Simulation summary

[DFT (PBEsol)] La5ZnPb3 in P63/mcm: mean density of states in a window of roughly ±0.4 eV centred on E_F = 1.134 states/eV per atom
[PBE0] Y2InAlN4 in C2/m: calculated E_g^dir = 3.647 eV
[DFT (PBEsol)] Mo2Ag3Co3 in Amm2, orthorhombic: net spin moment = 0.02 Bohr magnetons per atom
[DFT (PBEsol)] BaCaMnO4 in I4mm, tetragonal, at the lattice parameters of BaSrMnO4: net spin moment = 0.00 Bohr magnetons per atom